Simulation summary

Formula  Symmetry  Method  Smallest centre-to-centre separation of a waveguide pair at λ = 450 nm [nm]
NbTiBaNaO₆  R3m  MPB, on r2SCAN with the gap of HSE06  622
AlSi₄C₄N  Cmc2₁  MPB, on r2SCAN with the gap of HSE06  523